First-principles data

PBE+U predicts that Zn3BiFeO6 (Cm, No. 8) has an average volume per atom of 13 Å3/atom.

vdW-DF-C09 gives InBN2 (P-6m2, No. 187) (remark: doubtful: it relaxed to a cell whose proportions differ from the given one's by over 8%) an average volume per atom of 11 Å3/atom.